Within r2SCAN, a (010)-oriented surface of Co2Fe3 (Fmmm) (thickness t = 7.9 Å) (remark: doubtful: it includes the strain energy of another functional's geometry) is found to have a surface energy of 2.48 J/m2.
Within LDA+U, a sheet of GeCrTe3 (R-3) (1 monolayer) is found to have a computed band gap of 0.36 eV. In the lab, bulk GeCrTe3 (R-3) shows a band gap of 0.6 eV (indirect, approximate).
Within PET-MAD-S 1.6 (machine-learned potential), the Ga_Ge defect (site 5 of 5) in Ge5Si7 (P1) (1 of 10 replaced) is found to have a substitution energy of 0.14 eV.
Within MACE-MPA-0 (machine-learned potential), the (11-20) surface of CuPt-ordered In2AsSb (R3m) (4.5 Å film) is found to have a surface energy of 0.34 J/m2.
Sb substituting for Nb in NbO (Pm-3m) (8.33% Sb) was studied in PBE, where its density of states within about 0.4 eV of the Fermi level equals 0.387 states/eV per atom.
The (100) surface of GaPO4 (I-4) (7.4 Å film) was studied in PBEsol, where its ionization energy equals 8.59 eV.
Within HSE06@PBE, a sheet of AlSe (C2/m) (1 monolayer) is found to have an electron affinity of 3.18 eV.
Within r2SCAN, ZrRbKF6 (P-3m1) is found to have a computed band gap of 7.45 eV.